ωB97M(2)//PBE0-D3(BJ) run on gaseous Ni(acac)2, acac: acetylacetonate (remark: a ground state's spin is unsure) finished: energy of the triplet relative to the broken-symmetry singlet = 45.1 kJ/mol
ωB97M(2)//PBE0-D3(BJ) run on gaseous TaCl3 (remark: a ground state's spin is unsure) finished: energy of the triplet relative to the broken-symmetry singlet = 6.5 kJ/mol